{"compound": "Ni5Pt7", "space_group": "P2/m, monoclinic", "system": "V_Ni⁰ (next to 6 Ni and 6 Pt), 24-atom supercell", "method": "PBEsol", "remark": "doubtful: it relaxed to a cell whose proportions differ from the given one's by over 8%", "D(E) averaged from about 0.4 eV below to about 0.4 eV above E_F [states/eV per atom]": 1.501, "spin polarisation of the electronic states near the Fermi level [%]": -29.54, "net spin magnetization integrated over the cell [Bohr magnetons]": 9.385, "largest single-site spin moment (m_max) [Bohr magnetons]": 0.716}
{"compound": "LaCoGe2", "space_group": "Cmcm", "system": "(001) surface, 10.5 Å film", "method": "r2SCAN", "surface energy per unit area [J/m2]": 1.07}
{"compound": "AlZr3C2 MAX phase", "system": "O_C, dopant: O, 25%", "method": "AM05", "D(E) averaged from about 0.4 eV below to about 0.4 eV above E_F [states/eV per atom]": 0.386}
{"compound": "Al2Cu3Ti", "space_group": "P6_3/mmc, hexagonal", "method": "PBEsol", "volume per atom [Å³ per atom]": 13.4}